adsorbate-free Cu(111) paired with hydroxylated monoclinic-phase ZrO2(-111) bearing 4.5 bridging OH per square nanometre, initial uptake of HfCl4 after the inhibitor ethanol (100 Pa; a layer with a one-molecule gap in each cell wherever it stays), partial pressure of the precursor: 10 Pa by transition-state theory on optB88-vdW//r2SCAN+rVV10 (no better than guessing on published processes) (remark: r2SCAN+rVV10 missed its lab check on sticking probabilities; first steps on ideal surfaces, not a film's selectivity; the limits are for a further step that takes 1 s or no time; this approach missed its lab check on selectivity; uptake on ZrO2 may be too high) => lower limit of log10 of the uptake-rate ratio Cu(111)/ZrO2 at 150 °C -8.1, lower limit of log10 of the uptake-rate ratio Cu(111)/ZrO2 at 250 °C -9.6, lower limit of log10 of the uptake-rate ratio Cu(111)/ZrO2 at 350 °C -10.6, upper bound for the uptake rate on Cu(111) relative to that on ZrO2, as log10, at 150 °C 0.0, upper bound for the uptake rate on Cu(111) relative to that on ZrO2, as log10, at 250 °C 0.0, upper bound for the uptake rate on Cu(111) relative to that on ZrO2, as log10, at 350 °C 0.0